Simulation summary

Q: What does PBEsol give for As2SSc3 [P-3m1, No. 164] (+1.2% biaxial strain in the (0001) plane)?
A: The average volume per atom is 19.2 A^3/atom.

Task: estimate the HSE06 result for ZnSe (zinc selenide) [P42/mnm, No. 136].
Answer: max. Γ phonon freq. (computed cell) 225.8 cm^-1

Q: What does PBEsol give for At3KNa2 [P-3m1, No. 164]?
A: The average volume per atom is 39.0 A^3/atom.

Task: estimate the PBEsol result for FH3Na4 [I4/mmm, No. 139].
Answer: hole effective mass (harmonic mean over directions) 1.401 mₑ, G_VRH 22.20 GPa, polycrystalline Young's modulus (Hill) 52.94 GPa, elastic constant C11 57.00 GPa and elastic constant C12 15.28 GPa

Task: estimate the PBEsol result for ScCu4ZnAl2 [P4/mmm].
Answer: computed electronic band gap 0.00 eV

Task: estimate the PBEsol result for the Sr-Mg-Ga compound SrMg3Ga [Cmcm, No. 63].
Answer: density of states within about 0.4 eV of the Fermi energy 0.555 states/eV per atom and max. Γ phonon freq. (computed cell) 273.5 cm^-1

Q: What does HSEsol give for the Mg-Sc-Au compound MgScAu2 [Fm-3m, No. 225]?
A: The density of states within about 0.2 eV of the Fermi energy is 0.402 states/eV per atom and the average Fermi velocity is 9.097 10⁵ m/s.

Q: What does PBEsol give for Ba2MgSb2 (barium magnesium antimonide) [P-3m1, No. 164]?
A: The heat of formation is -0.67 eV/atom.

Task: estimate the PBEsol result for the Y-La compound YLa [P-3m1, No. 164].
Answer: bulk modulus 34 GPa

Task: estimate the MACE-MPA-0 (machine-learned potential) result for CdMnP (cadmium manganese phosphide) [P4/nmm, No. 129] (remark: doubtful: it relaxed to a cell whose proportions differ from the given one's by over 8%; without LO-TO splitting).
Answer: maximum zone-center phonon frequency (no LO-TO splitting) 335 cm^-1

Q: What does PBEsol give for SrGaSb (strontium gallium antimonide) [P3m1, No. 156] (remark: doubtful: the gap is so narrow that the bands may be crossed or inverted)?
A: The computed minimum direct band gap is 0.625 eV.

Task: estimate the PET-MAD-S 1.6 (machine-learned potential) result for SnGe3Pb8 [P3m1].
Answer: lowest Γ-point phonon frequency excluding acoustic modes (imaginary reported as negative) 12.63 cm^-1

Task: estimate the HSE06 result for Cu2ZnCl4 (copper zinc chloride) [P-42m, No. 111].
Answer: computed minimum direct band gap 3.093 eV

Task: estimate the evGW@r2SCAN result for Sr2Hf3O8 (strontium hafnium oxide) [C2/m, No. 12] (at 4.5 GPa).
Answer: computed minimum direct band gap 7.361 eV

Q: What does PET-OMAD-S (machine-learned potential) give for ZnAl2SnSb4 [I-42m]?
A: The bulk modulus is 46 GPa.

Q: What does PBEsol+SOC give for Ir2CoCuAl4 [C222]?
A: The magnetic moment is 0.15 Bohr magnetons per atom.